{"formula": "indium gallium oxide (amorphous, 1 In per 1 Ga)", "case": "O vacancy (charge +1)", "xc": "HSE06 on r2SCAN geometries", "remark": "not checked against measurements; a learned potential made the glass; such forms are almost never the stable ones; some sites may ionize in a larger cell; some sites aren't minima in HSE06", "σ of the entire EPR pattern (In, Ga and H hfs), avg. of 27 sites [mT]": 231.3, "SD of the complete ESR hyperfine pattern from In, Ga and H (minimum of 27 sites) [mT]": 48.1, "maximum standard deviation of the full EPR spectrum due to In, Ga and H hyperfine coupling among 27 sites [mT]": 819.3, "1σ dispersion across 27 sites of the root-mean-square width of the complete electron paramagnetic resonance spectrum from In, Ga and H hyperfine couplings [mT]": 205.8}
{"formula": "InGaZnO₄ (amorphous, low density, 5.53 g/cm³)", "case": "O vacancy holding one H (charge 0; as H on metal; the missing O was bonded to 1 In, 1 Ga and 1 Zn; nearest metals Ga at 1.7 Å, Zn at 2.2 Å, In at 2.3 Å, Ga at 2.8 Å and Ga at 3.3 Å)", "xc": "DFT (r2SCAN)", "remark": "not checked against measurements; a learned potential made the glass; it may ionize in a larger cell; this form is never the stable one in HSE06", "rms width of the whole ESR spectrum from In, Ga and H hyperfine coupling [mT]": 706.9, "root-mean-square width of the entire electron spin resonance spectrum arising from indium, gallium and hydrogen hyperfine interactions (neglecting the nucleus that broadens it most) [mT]": 41.0, "participation ratio P of the spin distribution (~170-atom cell, whole cell = 1)": 0.039}